We ran r2SCAN meta-GGA on the (010) surface of Pt7Cu5 (C2/m) (12.1 Å film) and found that its E_vac − EF is 4.99 eV.